When tetragonal ordered Sn$_{0.25}$Ge$_{0.125}$Si$_{0.625}$ in #111 is calculated with PBEsol0, the theoretical band gap is 1.42 eV.
When hexagonal YTlSSe in #187 is calculated with DFT-HSE06, the theoretical band gap is 1.85 eV.
We ran DFT-HSE06 on chalcopyrite CdSnAs2 in I-42d (+0.8% biaxial strain in the (110) plane) and found that its theoretical band gap is 0.25 eV. Experiment gives unstrained CdSnAs2 (chalcopyrite, I-42d) a band gap of 0.26 eV.
We ran DFT-HSE06 on monoclinic CdZn$_{2}$Te$_{3}$ in #9 (-1.5% (001) biaxial strain) and found that its theoretical band gap is 1.99 eV.
We ran r2SCAN+rVV10 on Mg3Cd2HgS6 in P3m1 and found that its theoretical band gap is 1.49 eV.
We ran DFT-HSE06 on CuGaSiO4 in Imma, no. 74 and found that its theoretical band gap is 1.04 eV.
We ran DFT-r2SCAN on tetragonal ZnLaSn in #129 (cell parameters taken from MgLaSn) and found that its theoretical band gap is 0.00 eV.
When tetragonal SrCu$_{2}$SiS$_{4}$ in #121 (+3.6% (001) biaxial strain) is calculated with HISS, the theoretical band gap is 2.75 eV. In experiments on unstrained SrCu2SiS4 (trigonal), the band gap is 3.04 eV.
We ran DFT-PBEsol on trigonal ordered Cd$_{0.5}$Zn$_{0.5}$S in #156 and found that its theoretical band gap is 1.30 eV.
When orthorhombic aluminum tetraoxycarbide in #36 (+1% (001) biaxial strain) is calculated with DFT-HSE06, the theoretical band gap is 5.18 eV.
We ran DFT-HSE06 on rhombohedral nickel metasilicate in #148 and found that its theoretical band gap is 5.07 eV.
When monoclinic iodine monobromide in #14 (at 1 gigapascals) is calculated with DD-r2SCANH, the theoretical band gap is 1.98 eV.